First-principles data

* Zr3Co2Ru in P4/mmm: r2SCAN number of electrons in occupied 4d states per Zr atom 3.1, occupied Zr 4d band center relative to the Fermi level -2.55 eV, number of electrons in occupied 3d states per Co atom 7.8, occupied Co 3d band center relative to the Fermi level -2.47 eV, number of electrons in occupied 4d states per Ru atom 7.4, occupied Ru 4d band center relative to the Fermi level -2.74 eV
* triclinic Ag(PF6)2 in P-1: r2SCAN+rVV10 electron effective mass m* (in-plane) 23 m₀, electron DOS effective mass 12 m₀, CB effective density of states at 300 K 1.1e+21 per cm³, valence-band hole effective mass 13 m₀, hole mass m_h along the layers 9.7 m₀, hole DOS effective mass 8.9 m₀